Simulation summary

a Si dangling bond (backed by three Si) near the interface of HfO2 on Si(001), 0.7 Å into the Si from interface 2, the lower (001) face of Si against HfO2, total charge -1, reaction: Si-H + H in a bond of the channel → bare Si + H2; HSE (remark: one path at one site in one model; the atom ends bonded to another, not bare; only one step of a longer route, starting from an intermediate; the products have a lower arrangement; this method missed its lab check); energy of the final state relative to the neutral dangling bond alone, H2 in the gas and an electron at the conduction edge of Si -0.72 eV